First-principles data

| Compound | Symmetry | Case | Method | Result | experimental value |
|---|---|---|---|---|---|
| MnAsS4 | - | neutral Mn vacancy in a sheet, 36-atom cell | hybrid DFT (HSE06) | E_vac − EF 6.1 eV | - |
| ordered K₁.₅Na₁.₅Bi | No. 156 | - | hybrid DFT (HSE06) | calculated energy gap 0.3 eV | - |
| TaIr₂ (001) surface | No. 141 | 12.0 Å thick film | vdW-DF-cx | density of states within about 0.2 eV of the Fermi energy 0.648 states/eV per atom | - |
| V₃Cu (010) surface | No. 65 | 9.7 Å thick film | r²SCAN+D3(BJ) | E_vac − EF 4.5 eV | - |
| Zr₁₀Ga₆C | No. 162 | - | DFT (PBEsol) | incompressibility 119 GPa | - |
| La₂IrRu₂Ni | No. 12 | - | DFT (PBEsol) | density of states within about 0.4 eV of the Fermi energy 0.859 states/eV per atom; La₂Ru₃Ni–La₂Ir₃Ni mixing energy (R-3m endmembers as reference) -2.076 meV/atom | - |
| ZnTe | No. 181 | Ir_Zn, 1 out of 12 | DFT (r2SCAN) | a-axis lattice constant 4.235 Å; c-axis length 9.780 Å; mean dopant-site bond length (CN = 4) 2.735 Å; lattice volume change on a per-atom basis -2.017 % | - |
| ZrTaC₂ | No. 12 | - | DFT (PBEsol) | shortest interatomic distance 2.235 Å | - |
| Ba2TiRuO6 | I4/mmm | - | PBEsol+DMFT | highest long-lived on-site d-electron moment in the paramagnetic (PM) phase 1.571 μ_B; largest instantaneous d-electron local moment 2.001 μ_B | - |
| Cd2Zn2SeTe3 | P3m1 | Bi substituting for Te (site 2 of 3), 1 in 12 | DFT (PBEsol) | substitution energy 1.6 eV | - |
| GeC | P3m1 | Al substituting for Ge (site 5 of 5), 1 in 15 | PET-OMAD-S+D3(BJ) (machine-learned potential) | substitution energy 0.2 eV | - |
| CoCuAl₂ | No. 225 | - | DFT (PBEsol) | elastic stiffness constant C44 120.3 GPa; ν_VRH 0.310; longitudinal wave speed cL in a polycrystal 6.472 km s⁻¹; transverse acoustic velocity vT in polycrystalline form 3.394 km s⁻¹; Debye temperature from elastic wave velocities 493.1 K | - |
| SrAu₂Ga₂ | No. 67 | Al_Ga (5-fold site), 1 out of 12 | hybrid DFT (HSE06) | density of states within about 0.4 eV of the Fermi energy 0.345 states/eV per atom | - |
| Mg3V2O8 | R-3m | - | hybrid DFT (HSE06) | density ρ 3.478 g cm⁻³; avg. NN distance rNN 1.765 Å; a-axis lattice constant 5.568 Å; c-axis length 16.15 Å; mean nearest-neighbour (NN) distance of magnesium for a coordination number of 4 2.056 Å | Mg3V2O8 (orthorhombic, Cmce): density 3.473 g/cm³ (calculated from unit cell, X-ray) |
| MgLaCuP₂ (11-20) surface | No. 156 | 8.2 Å thick film | DFT (PBEsol) | calculated direct gap Eg,dir 1.068 eV | - |
| Ca₃PdAg₂ | No. 123 | v_Ag⁰, 24-atom host supercell | hybrid DFT (HSE06) | density of states within about 0.4 eV of the Fermi energy 0.464 states/eV per atom | - |